DFT results

At the r2SCAN+rVV10 level, YMoN3 (C2/c) shows a magnetization M of 0.00 μB per atom. At the r²SCAN level, Ca5In2Sb6 (Pbam) shows a magnetization M of 0.00 μB per atom.